Calculations on In3Ag5O4 [C2/m] with PW91 (remark: doubtful: it includes the strain energy of another functional's geometry) yield a ΔEf of -0.27 eV/atom.
Calculations on PbZr [No. 62] with PET-MAD-S 1.6 (machine-learned potential) yield a ΔEf of -0.17 eV/atom.
Calculations on SnZnSeTe [P3m1] with DFT (PBEsol) yield a ΔEf of -0.26 eV/atom.
Calculations on zinc germanium nitride [No. 166] with DFT (PBEsol) yield a ΔEf of 0.07 eV/atom.
Calculations on CdHfRb2Se4 [No. 187] with rev-vdW-DF2 yield a ΔEf of -0.81 eV/atom.
Calculations on Ba2F12Mn2V [No. 2] with PBE+U yield a ΔEf of -3.44 eV/atom.
With PBEsol+D3, we obtain for LiCu4PBi2 [P4/mmm] (remark: doubtful: it includes the strain energy of another functional's geometry) a ΔEf of 0.06 eV/atom.
Calculations on Pb9Si3Sn4 [No. 156] with DFT (r2SCAN) yield a ΔEf of 0.28 eV/atom.
With DFT-LDA, we obtain for NbPtS4 [P2/m] (remark: doubtful: it includes the strain energy of another functional's geometry) a ΔEf of -0.68 eV/atom.
With DFT-LDA, we obtain for AlGaInP3 [No. 8] (Cm order with 57% unlike pairs) (remark: doubtful: it includes the strain energy of another functional's geometry) a ΔEf of -0.38 eV/atom.
With DFT (PBE), we obtain for HgPb3Te4 [No. 160] a ΔEf of -0.22 eV/atom.
Calculations on Ni2Pt [No. 71] with DFT (PBE) (remark: doubtful: it includes the strain energy of another functional's geometry) yield a ΔEf of -0.05 eV/atom.
With DFT (PBEsol), we obtain for MgCdZn4O6 [P3m1] a ΔEf of -1.59 eV/atom.
Calculations on yttrium nitride [No. 194] with DFT-LDA (remark: doubtful: it includes the strain energy of another functional's geometry) yield a ΔEf of -1.97 eV/atom. Measurements on YN (fcc, Fm-3m) find a formation enthalpy of -71.5 kcal/mol (298 K).
With PET-OMAD-S (machine-learned potential), we obtain for C3Ge2Pb5 [No. 160] a ΔEf of 1.09 eV/atom.
Calculations on Co6Fe3GeSi2 [No. 164] with DFT (PBEsol) yield a ΔEf of -0.31 eV/atom.
With optB88-vdW, we obtain for CuBiS2 [Pnma] (remark: doubtful: it includes the strain energy of another functional's geometry) a ΔEf of -0.40 eV/atom. In the lab, it shows a formation enthalpy of -138.2 kJ/mol, or -0.3581 eV/atom (298 K, EMF).
With DFT-LDA, we obtain for cubic perovskite strontium hafnate a ΔEf of -3.77 eV/atom. As measured, SrHfO3 (monoclinic) has a formation enthalpy of -1827 kJ/mol, or -3.787 eV/atom.
With DFT (r2SCAN), we obtain for Al2HgS4 [No. 227] (remark: doubtful: it includes the strain energy of another functional's geometry) a ΔEf of -0.97 eV/atom.
With MACE-MPA-0 (machine-learned potential), we obtain for O6PtSSr2 [No. 87] a ΔEf of -1.60 eV/atom.
With LDA+SOC, we obtain for NbS3SeW [No. 156] (remark: doubtful: it includes the strain energy of another functional's geometry) a ΔEf of -1.00 eV/atom.
Calculations on NbO8TiV2 [No. 12] with BLYP (remark: doubtful: it includes the strain energy of another functional's geometry) yield a ΔEf of -2.92 eV/atom.
Calculations on Ag2CuSn [No. 25] with MACE-MPA-0 (machine-learned potential) yield a ΔEf of 0.05 eV/atom.
With DFT (PBE), we obtain for Ga5InP5Sb [No. 156] a ΔEf of -0.28 eV/atom.
With DFT (r2SCAN), we obtain for Ge2Si3C3Sn2 [R3m] (remark: doubtful: it includes the strain energy of another functional's geometry) a ΔEf of 0.37 eV/atom.
With DFT (PBE), we obtain for Li2NbO6V [No. 148] a ΔEf of -2.37 eV/atom.
Calculations on HfSi4Ta3 [No. 25] with DFT-LDA yield a ΔEf of -0.37 eV/atom.
With optB88-vdW, we obtain for AlIn5Sb6 [No. 156] a ΔEf of -0.12 eV/atom.
With SCAN, we obtain for TiPdGe2 [Pmn21] (remark: doubtful: it includes the strain energy of another functional's geometry) a ΔEf of -0.45 eV/atom.
Calculations on distorted 1T-niobium ditelluride with PBE+D3(BJ) yield a ΔEf of -0.47 eV/atom.
Calculations on AsNb3P2 [No. 5] with DFT-LDA (remark: doubtful: it includes the strain energy of another functional's geometry) yield a ΔEf of -0.98 eV/atom.
With LAK, we obtain for GeSb2Se4 [No. 119] a ΔEf of -0.04 eV/atom.